Simulation summary

Within DFT-r2SCAN, Sr$_3$Pt$_7$Au$_2$ [R$\bar{3}$m] is found to have a real relative permittivity (n² − k²) at 633 nm of -6.3 and an ε$_2$ at 633 nm of 23.